[r2SCAN meta-GGA] hexagonal KNbO₂ (P6̄m2, No. 187): computed Kane parameter E_p for the transition across the lowest direct bandgap = 2.77 eV